DFT results

crystal & system & functional & remark & result \\
\hline
amorphous SiO2 with 4.1 OH per nm² & etch step (*O)3SiF + Cl2(g) → (*O)2SiClF + *OCl (Cl2 breaking the Si-O back bond), at the Si that starts bonded to F at 1.59, O at 1.60, O at 1.63 and O at 1.63 Å, whose 1.63 Å bond breaks, 1.45 nm² cell & transition-state theory on rev-vdW-DF2//r²SCAN+rVV10 & r2SCAN+rVV10 missed its lab check on barriers; a lower path may exist; a spin crossing wasn't calculated; its electronic state is in doubt; one patch of a glass that a learned potential made; one site of one small amorphous model; the reference surface relaxed to a lower form; the surface is metastable, as it has a lower form & log10 of the rate of crossing the barrier in s⁻¹ (from the gas at 1 Torr, per free site, 25 °C) -40.5; log10 of the rate of crossing the barrier in s⁻¹ (from the gas at 1 Torr, per free site, 250 °C) -21.8; log10 of the rate of crossing the barrier in s⁻¹ (from the gas at 1 Torr, per free site, 600 °C) -11.7; log10 of the rate constant of crossing the barrier in s⁻¹ (from the adsorbed state, 25 °C) -37.3; log10 of the rate constant of crossing the barrier in s⁻¹ (from the adsorbed state, 250 °C) -15.8; log10 of the rate constant of crossing the barrier in s⁻¹ (from the adsorbed state, 600 °C) -4.4 \\
otherwise hydrogen-terminated Si(110) surface & reaction SiH4(g) → SiH3* + H* (dissociative adsorption) at two top atoms that face each other across a trough (bare Si and bare Si), slab model with a 1.25 nm² lateral cell & transition-state theory on r²SCAN+rVV10 & this method missed its lab check on barriers; a barrierless path may exist & log10 of the rate of crossing the barrier in s⁻¹ (from the gas at 1 Torr, per free site, 400 °C) 3.6; log10 of the rate of crossing the barrier in s⁻¹ (from the gas at 1 Torr, per free site, 600 °C) 3.7; log10 of the rate of crossing the barrier in s⁻¹ (from the gas at 1 Torr, per free site, 800 °C) 3.8; log10 of the rate of crossing the barrier in s⁻¹ (from the gas at 1 Torr, per free site, 1000 °C) 3.9 \\